Simulation summary

Crystal & Case & Theory & Remark & Molecular adsorption energy (negative if bound) [eV] \\
\hline
clean Ru(0001) & tricarbonyl(trimethylenemethane)ruthenium adsorbed on a full inhibitor layer of butylamine (bound by BuNH2 → C4H10N* + ½ H2; 2.5 per nm²), 1.57 nm² surface unit cell & optB88-vdW//r2SCAN+rVV10 & not checked against measurements; it binds more strongly between the inhibitors & -0.81 \\
amorphous SiO2 surface with an OH density of 4.1 nm⁻² & dicarbonyl(methylcyclopentadienyl)(nitrosyl)molybdenum adsorbed on a full inhibitor layer of bis(dimethylamino)dimethylsilane (bound by SiMe2(NMe2)2 + H* → SiC4H12N* + C2H7N; 2.1 per nm²), 1.45 nm² surface unit cell & rev-vdW-DF2//r2SCAN+rVV10 & not checked against measurements; one patch of a glass that a learned potential made; the slab has a lower form & -0.72 \\
Ru(cymene)(chd)-dosed a-HfO2, 6.7 OH/nm², i.e. O-H* + Ru(cymene)(chd) → O-Ru(cymene)(chd·H)* & H2 adsorbed, 1.19 nm² surface unit cell & rev-vdW-DF2//r2SCAN+rVV10 & not checked against measurements; one patch of a glass that a learned potential made & -0.11 \\
bare Cu(100) & tricarbonyl(trimethylenemethane)ruthenium adsorbed on a full inhibitor layer of (dimethylamino)trimethylsilane (bound by SiMe3(NMe2) → SiC5H14N* + ½ H2; 2.0 per nm²), 1.01 nm² cell & optB88-vdW//r2SCAN+rVV10 & not checked against measurements & -0.74 \\
clean W(110) & tetrakis(dimethylamido)hafnium adsorbed on a full inhibitor layer of acetone (bound by acetone → C3H5O* + ½ H2; 4.7 per nm²), 1.48 nm² surface unit cell & r2SCAN+rVV10 & not checked against measurements & -0.80 \\
TiN(100) (clean surface) & bis(acetylacetonato)dioxomolybdenum adsorbed, 1.78 nm² surface unit cell & RPBE//r2SCAN+rVV10 & not checked against measurements; crowded by its periodic images; the adsorbed molecule has a nearly broken bond & -1.91 \\